DFT results

[r²SCAN+rVV10 with HSE06 band edges] Lu₂O₃(110) (Ia3̄)/ZnS(110) (F4̄3m) heterojunction: valence band offset E_v(Lu₂O₃) − E_v(ZnS) = -1.69 eV, conduction band offset E_c(Lu₂O₃) − E_c(ZnS) = 0.618 eV